{"formula": "alpha-quartz SiO2", "sg": "P3_221", "case": "H(i)-H(i), charge -1, spin 1/2, about C2 symmetry, nucleus: O with 2 Si at 1.60 to 1.63 Å, 2.78 Å from the atom with the most spin, mean of 2 alike", "xc": "HSE06", "remark": "this charge is never the stable one", "principal ¹⁷O hyperfine value (smallest in size) [MHz]": -0.72, "principal ¹⁷O hyperfine value (middle in size) [MHz]": -0.82, "principal ¹⁷O hyperfine value (largest in size) [MHz]": -4.53, "core-polarization part of the isotropic ¹⁷O hyperfine coupling [MHz]": 0.82}